Computed values

Within DFT (r2SCAN), orthorhombic lead zirconium titanium oxide (Pb$_{3}$ZrTi$_{2}$O$_{9}$) [Cmmm, #65] (external pressure of 2.5 GPa) is found to have a cell volume per atom of 12.8 A^3/atom.
Within rev-vdW-DF2, an isolated sheet of PTeBiSe$_{2}$ (remark: doubtful) is found to have an E$_{vac}$ − E$_{CBM}$ of 4.78 eV.